Calculated properties

crystal	space group	case	functional	remark	result
MoZn4In8Sn3Sb16	No. 115	-	r2SCAN+rVV10	-	ρ 5.72 g/cc; energy relative to the most stable decomposition products 75 meV/atom; E_coh 2.84 eV/atom
RhPdCu2ZnAl3	No. 160	(01-18) surface plane	DFT-r2SCAN	on the first side of (01−18), nearest to Rh	activation barrier E_a for dissociative adsorption of H2(g) calculated with the r2SCAN functional 0.09 eV